compound, space group, system, functional, result, observed
Be2SbP3, Cc, -, "the learned potential PET-MAD, at its own relaxed structure and not DFT's", "volume in a learned potential, at its own relaxed structure 18.30 Å³ per atom; formation energy in a learned potential, at its own relaxed structures -0.206 eV per atom; energy above rivals in a learned potential, at its own relaxed structures 114 meV per atom", -
tetragonal K2CoN, #140, -, r2SCAN, volume 27 Å³/atom, -
monoclinic InTa3N6, #11, -, r2SCAN, formation energy -0.8 eV/atom, -
trigonal Cs20P6SI14, #147, -, diffusion Monte Carlo on cohesion (with LDA's fixed nodes), cohesive energy by diffusion Monte Carlo 2.82 eV per atom, -
monoclinic MnFe2O4, #7, -, r2SCAN+U, bulk modulus 75 GPa, "MnFe2O4 (spinel, Fd-3m): bulk modulus = 185 GPa"
cubic WMn, #221, "double counting: fixed, bands: r2scan, kelvin: 600", "r2SCAN+DMFT at 600 K with a fixed double counting, paramagnetic", "paramagnet's gap by DMFT 0.0 eV; mass enhancement by DMFT 1.30; electronic heat capacity coefficient γ by DMFT, per formula unit 7.5 mJ/(mol K²); lasting local moment by DMFT 0.46 μB; instantaneous local moment by DMFT 1.8 μB", -
In2GeO2, P-421m, -, r2SCAN, formation energy -1.2 eV/atom, -
monoclinic Y2TiO5, #11, -, r2SCAN+rVV10, formation energy -3.8 eV/atom, -
monoclinic Cu3Be2O5, #5, -, r2SCAN+U, formation energy -1.5 eV/atom, -
GeO2, Pa-3, -, DD-RSH-CAM with spin-orbit coupling, calculated band gap 3.9 eV, GeO2 (amorphous): optical gap = 5.63 eV
cubic CoH, #225, (100) face, r2SCAN, surface energy 1.2 J/m2, -
Fe4CoB3, Cmcm, -, r2SCAN, formation energy -0.2 eV/atom, -